With DFT (PBEsol), we obtain for a P_S center (next to 1 Cu and 3 Zn) in CuS2Zn [P3m1] (under +2% of biaxial strain in the (0001) plane, 12.5% P) a lattice constant a of 3.741 Å, a lattice constant c of 6.068 Å, a mean distance from the doped site to its 4 nearest neighbours of 2.313 Å and a change in volume per atom of -0.319 %.

Calculations on LaB6 [Pm-3m] with DFT (PBEsol) yield a lattice constant a of 4.129 Å, a density of 4.807 g/cm³, a mean distance to the nearest neighbour of 1.846 Å and a shortest distance between two atoms of 1.648 Å. In experiments on LaB6 (Pm-3m), a = 4.156 Å (cubic hexaboride) and the density is 4.7 g/cm³.

Calculations on HfMoN2 [P-6m2] with r2SCAN meta-GGA yield a lattice constant a of 2.947 Å and a lattice constant c of 5.799 Å.

With r2SCAN meta-GGA, we obtain for AlGaInSb3 [P1] a lattice constant a of 4.431 Å, a lattice constant b of 7.310 Å and a lattice constant c of 11.73 Å.

Calculations on an isolated sheet of tin(II) oxide with DFT (PBE) yield a lattice constant a of 3.849 Å, a mean distance to the nearest neighbour of 2.257 Å, a height between the outermost atoms of 2.360 Å and a mean distance from Sn to its 4 nearest neighbours of 2.257 Å.

Calculations on Al4CuTi [Amm2] with DFT (PBE) yield a lattice constant a of 3.866 Å, a lattice constant b of 3.942 Å, a lattice constant c of 11.98 Å, a density of 3.990 g/cm³, a mean distance to the nearest neighbour of 2.731 Å and a shortest distance between two atoms of 2.709 Å.

With DFT (PBEsol), we obtain for an Au_Mg center in ordered Mg0.25Cd0.75S [R3m] (1 in 4) a lattice constant a of 4.099 Å, a lattice constant c of 39.94 Å, a mean distance from the doped site to its 4 nearest neighbours of 2.473 Å and a change in volume per atom of -0.208 %.

With DFT (PBEsol), we obtain for HfTa2C3 [I4/mmm] a lattice constant a of 3.177 Å, a lattice constant c of 13.45 Å, a density of 14.10 g/cm³, a mean distance to the nearest neighbour of 2.223 Å and a shortest distance between two atoms of 2.213 Å.